{"compound": "amorphous ternary oxide containing indium and zinc in a mole ratio of 2 to 1", "system": "O atom (bonded to 4 In at 2.08 to 2.37 Å), defect-free, quenched sample 3", "method": "r2SCAN", "remark": "such values missed their lab check; a learned potential made the glass", "nuclear quadrupole coupling constant C_Q of ¹⁷O [MHz]": -2.37, "EFG asymmetry parameter η": 0.56}
{"compound": "non-crystalline In2O3", "system": "O atom (bonded to 4 In; 3.52 Å from the defect) at an O vacancy holding one H (charge -1; as H on metal; the missing O was bonded to 3 In; nearest metals In at 1.7 Å, In at 1.9 Å, In at 2.2 Å, In at 3.3 Å and In at 3.7 Å)", "method": "r2SCAN", "remark": "such values missed their lab check; a learned potential made the glass; the structure isn't a minimum in HSE06; it may ionize in a larger cell; metals trap two of the electrons, and in HSE06 such forms are almost never as stable as charge +1; the sign means little, as η is near 1", "nuclear quadrupole coupling constant C_Q of ¹⁷O [MHz]": 2.77, "EFG asymmetry parameter η": 0.90}
{"compound": "amorphous ternary oxide containing gallium and zinc in a mole ratio of 1 to 5", "system": "O atom (bonded to 3 Zn; to 1 Ga and 3 Zn without the defect; 1.99 Å from the defect) at an O vacancy (charge +2; the missing O was bonded to 1 Ga and 2 Zn; nearest metals Zn at 1.8 Å, Zn at 1.8 Å, Ga at 2.9 Å, Zn at 3.1 Å and Zn at 3.5 Å)", "method": "LAK on r2SCAN geometries", "remark": "such values missed their lab check; a learned potential made the glass", "nuclear quadrupole coupling constant C_Q of ¹⁷O [MHz]": 3.48}
{"compound": "amorphous ternary oxide containing gallium and zinc in a mole ratio of 1 to 1", "system": "O atom (bonded to 2 Ga and 1 Zn; 2.76 Å from the defect) at an O vacancy holding one H (charge -1; as H on metal; the missing O was bonded to 1 Ga and 3 Zn; nearest metals Zn at 1.7 Å, Ga at 1.7 Å, Zn at 1.8 Å, Zn at 2.1 Å and Zn at 3.7 Å)", "method": "LAK on r2SCAN geometries", "remark": "such values missed their lab check; a learned potential made the glass; it may ionize in a larger cell; metals trap two of the electrons", "nuclear quadrupole coupling constant C_Q of ¹⁷O [MHz]": 4.97}
{"compound": "amorphous ternary oxide containing indium and zinc in a mole ratio of 5 to 1", "system": "O atom (bonded to 3 In; to 4 In without the defect; 3.20 Å from the defect) at an O vacancy with one H 2.3 Å away (charge -1; as H on metal; the missing O was bonded to 1 In and 2 Zn; the metals nearest to the vacant site are Zn at 1.5 Å, Zn at 1.6 Å, In at 1.8 Å, In at 3.0 Å and In at 3.7 Å)", "method": "r2SCAN", "remark": "such values missed their lab check; a learned potential made the glass; it may ionize in a larger cell; metals trap two of the electrons, and in HSE06 such forms are almost never as stable as charge +1", "nuclear quadrupole coupling constant C_Q of ¹⁷O [MHz]": 4.49, "EFG asymmetry parameter η": 0.46}
{"compound": "amorphous oxide with a metal composition of In:Ga:Zn = 3:2:1", "system": "O atom (bonded to 1 In and 3 Zn; 2.49 Å from the defect) at interstitial H (charge +1; as a hydroxyl; nearest metals Zn at 2.4 Å, In at 2.5 Å, Zn at 2.5 Å, Ga at 2.6 Å and Zn at 2.7 Å)", "method": "r2SCAN", "remark": "such values missed their lab check; a learned potential made the glass; the sign means little, as η is near 1", "nuclear quadrupole coupling constant C_Q of ¹⁷O [MHz]": -2.26, "EFG asymmetry parameter η": 0.95}
{"compound": "amorphous ternary oxide containing indium and zinc in a mole ratio of 1 to 1", "system": "O atom (bonded to 4 In; 3.35 Å from the defect) at interstitial H (charge -1; as H on metal; nearest metals Zn at 1.6 Å, Zn at 1.7 Å, In at 3.3 Å, Zn at 3.5 Å and In at 3.6 Å)", "method": "r2SCAN", "remark": "such values missed their lab check; a learned potential made the glass; usually not the lowest form at this charge", "nuclear quadrupole coupling constant C_Q of ¹⁷O [MHz]": -2.52, "EFG asymmetry parameter η": 0.68}
{"compound": "amorphous In-Ga-Zn oxide (In:Ga:Zn = 1:2:1)", "system": "O atom (bonded to 2 In and 1 Ga; 2.64 Å from the defect) at an O vacancy holding one H (charge +1; as H on metal; the missing O was bonded to 1 In and 2 Ga; nearest metals Ga at 1.8 Å, In at 2.3 Å, Zn at 2.8 Å, Zn at 2.8 Å and Zn at 3.1 Å)", "method": "r2SCAN", "remark": "such values missed their lab check; a learned potential made the glass", "nuclear quadrupole coupling constant C_Q of ¹⁷O [MHz]": 6.09, "EFG asymmetry parameter η": 0.22}
{"compound": "amorphous oxide with a metal composition of In:Ga:Zn = 3:1:1", "system": "O atom (bonded to 4 In at 2.14 to 2.24 Å), defect-free, quenched sample 6", "method": "HSE06 on r2SCAN geometries", "remark": "such values missed their lab check; a learned potential made the glass", "nuclear quadrupole coupling constant C_Q of ¹⁷O [MHz]": -1.78}
{"compound": "amorphous oxide with a metal composition of In:Ga:Zn = 2:1:2", "system": "O atom (bonded to 2 In and 1 Ga; 3.48 Å from the defect) at an O vacancy (charge 0; the missing O was bonded to 2 In and 1 Zn; nearest metals In at 1.9 Å, Zn at 2.3 Å, Zn at 2.6 Å, In at 2.7 Å and Zn at 3.2 Å)", "method": "LAK on r2SCAN geometries", "remark": "such values missed their lab check; a learned potential made the glass; it may ionize in a larger cell", "nuclear quadrupole coupling constant C_Q of ¹⁷O [MHz]": 4.64}
{"compound": "amorphous oxide with a metal composition of In:Ga:Zn = 4:1:1", "system": "O atom (bonded to 2 In and 1 Ga; 2.93 Å from the defect) at interstitial H (charge +1; as a hydroxyl; nearest metals In at 2.6 Å, In at 2.7 Å, In at 2.7 Å, In at 3.0 Å and In at 3.1 Å)", "method": "HSE06 on r2SCAN geometries", "remark": "such values missed their lab check; a learned potential made the glass", "nuclear quadrupole coupling constant C_Q of ¹⁷O [MHz]": 5.91}
{"compound": "amorphous In-Ga oxide (In:Ga = 2:1)", "system": "O atom (bonded to 3 In and 1 Ga; 3.17 Å from the defect) at an O vacancy holding two H (charge 0; as two H on metals; the missing O was bonded to 2 In and 2 Ga; nearest metals In at 1.9 Å, Ga at 2.1 Å, In at 2.1 Å, Ga at 2.9 Å and Ga at 3.4 Å)", "method": "r2SCAN", "remark": "such values missed their lab check; a learned potential made the glass; includes a lasting rearrangement of the glass", "nuclear quadrupole coupling constant C_Q of ¹⁷O [MHz]": 3.06, "EFG asymmetry parameter η": 0.80}
{"compound": "amorphous oxide with a metal composition of In:Ga:Zn = 5:1:3", "system": "O atom (bonded to 3 In and 1 Ga; 3.12 Å from the defect) at an O vacancy with one H 2.5 Å away (charge -1; as H on metal; the missing O was bonded to 3 In and 1 Zn; the metals nearest to the vacant site are In at 1.6 Å, In at 1.8 Å, Zn at 2.7 Å, In at 2.7 Å and In at 3.3 Å)", "method": "HSE06 on r2SCAN geometries", "remark": "such values missed their lab check; a learned potential made the glass; metals trap two of the electrons, and in HSE06 such forms are almost never as stable as charge +1", "nuclear quadrupole coupling constant C_Q of ¹⁷O [MHz]": -1.87}
{"compound": "amorphous oxide with a metal composition of In:Ga:Zn = 10:1:1", "system": "O atom (bonded to 3 In and 1 Zn; 2.86 Å from the defect) at an O vacancy with one H 2.5 Å away (charge -1; as H on metal; the missing O was bonded to 2 In and 1 Ga; the metals nearest to the vacant site are In at 1.4 Å, Ga at 1.6 Å, In at 2.2 Å, In at 3.2 Å and In at 3.5 Å)", "method": "LAK on r2SCAN geometries", "remark": "such values missed their lab check; a learned potential made the glass; metals trap two of the electrons, and in HSE06 such forms are almost never as stable as charge +1", "nuclear quadrupole coupling constant C_Q of ¹⁷O [MHz]": -1.62}
{"compound": "amorphous Ga-Zn oxide (Ga:Zn = 5:1)", "system": "O atom (bonded to 3 Ga; 2.87 Å from the defect) at an O vacancy holding one H (charge -1; as H on metal; the missing O was bonded to 2 Ga and 2 Zn; nearest metals Zn at 1.6 Å, Ga at 1.8 Å, Ga at 2.1 Å, Zn at 2.2 Å and Ga at 3.2 Å)", "method": "HSE06 on r2SCAN geometries", "remark": "such values missed their lab check; a learned potential made the glass; metals trap two of the electrons", "nuclear quadrupole coupling constant C_Q of ¹⁷O [MHz]": 5.89}
{"compound": "amorphous In-Zn oxide (In:Zn = 1:2)", "system": "O atom (bonded to 4 Zn at 1.95 to 2.12 Å), defect-free, quenched sample 7", "method": "HSE06 on r2SCAN geometries", "remark": "such values missed their lab check; a learned potential made the glass", "nuclear quadrupole coupling constant C_Q of ¹⁷O [MHz]": 4.78}